Calculated properties

Crystal	Symmetry	measured	Method	Theoretical electronic band gap [eV]
cubic Laves phase Ir2Th	-	band gap = 0 eV (a metal, no gap)	DFT (r2SCAN)	0.00
WOSBr	C2	-	hybrid DFT (HSE06)	1.57
Ca2HfS4	Cmmm	-	hybrid DFT (HSE06)	2.62
Li2SrCu2P2	R-3m	-	hybrid DFT (HSE06)	0.00
O5PTa	Cc, No. 9	-	G0W0 with spin-orbit coupling	6.05
K2CdSn4 intermetallic	Imm2, No. 44	-	hybrid DFT (HSE06)	0.94
CF2OTh2	R3m, No. 160	-	DD-r2SCANH with spin-orbit coupling	3.30
CuI2PoSb	P3m1, No. 156	-	HSE06+D3	0.93